DFT results

| Compound | Case | Theory | Remark | In 3d XPS binding energy shift vs. the mean over In atoms in the defect-free film [eV] |
|---|---|---|---|---|
| amorphous InGaZnO4 of low density (4.75 g/cm³) | In atom (neighbours O at 2.05, 2.07, 2.10, 2.13 and 2.22 Å; nearest metal Zn at 3.10 Å), defect-free, quenched sample 4 | HSE06 ΔSCF on r²SCAN geometries | not checked against measurements; a learned potential made the glass | -0.23 |
| amorphous-phase In₂O₃ | In atom (neighbours O at 2.09, 2.12, 2.20 and 2.20 Å; H at 1.73 Å; nearest metal In at 3.07 Å; 1.73 Å from the defect) at interstitial H (charge -1; as H on metal; nearest metals In at 1.7 Å, In at 2.0 Å, In at 3.0 Å, In at 3.1 Å and In at 3.1 Å) | HSE06 ΔSCF on r²SCAN geometries | not checked against measurements; a learned potential made the glass; usually not the lowest form at this charge; includes a lasting rearrangement of the glass; without the cell's charged background, about 0.2 eV higher per unit of positive charge | 0.22 |